Simulation summary

| Crystal | Case | Functional | Remark | Result |
|---|---|---|---|---|
| OH⁻ + N(CH3)4⁺ cleavage of SiF3-H at its Si-H bond in water | 3 extra explicit H2O, [preassociated etchant] = 1 M, associative mechanism | r²SCAN-D4/SMD//B3LYP-D4 | this method missed its lab check | G_rel of the 1st intermediate (adduct, T = 25 °C, referenced to separated reactants) -79.0 kJ/mol; Gibbs free energy of the second intermediate (adduct) relative to the separated reactants at 25 °C -46.8 kJ/mol; Gibbs energy of the third transition state relative to the separated reactants (Si-H breaks and 3 H transfers, 25 °C) 2.1 kJ/mol; ΔG of the product complex vs. separated reactants (25 °C) -162.5 kJ/mol |
| Si-N bond scission by aqueous HF in SiF3-N(SiH3)2 (a model cluster for Si3N4) | 6 additional explicit water molecules, 1 M etchant, associative mechanism | PBE0-D3(BJ)/SMD//B3LYP-D4 | this method missed its lab check | G_rel of the 1st intermediate (adduct, T = 25 °C, referenced to separated reactants) -7.9 kJ/mol; ΔG(separated reactants → transition state 2) for forming the Si–O bond at 25 °C 28.1 kJ/mol; Gibbs free energy of the second intermediate (adduct) relative to the separated reactants at 25 °C 23.8 kJ/mol; ΔG‡ of TS3 (step with 2 H transfers) with respect to the separated reactants at 25 °C 22.8 kJ/mol; G(INT3, adduct) − G(separated reactants) at 25 °C -17.7 kJ/mol; free energy of the H-transfer transition state TS4 relative to the isolated reactants at 25 °C -13.0 kJ/mol |
| aqueous reaction of HF2⁻ and NH4⁺ with Si(OH)3-N(SiH3)2 (a model cluster for Si3N4) that breaks the Si–N bond | 3 extra explicit H2O, [preassociated etchant] = 1 M, associative mechanism | ωB97M-V/SMD//B3LYP-D4 | this method missed its lab check | G_rel of the 1st intermediate (adduct, T = 25 °C, referenced to separated reactants) 32.5 kJ/mol |
| aqueous cleavage of the Ge-O bond of Ge(GeH3)3-OH (a cluster model of germanium) by HF2⁻ | 3 additional explicit water molecules, 1 M etchant, associative mechanism | PBE0-D3(BJ)/SMD//B3LYP-D4 | this method missed its lab check | G_rel of the 1st intermediate (adduct, T = 25 °C, referenced to separated reactants) 46.8 kJ/mol; Gibbs free energy of the second intermediate (adduct) relative to the separated reactants at 25 °C 33.7 kJ/mol |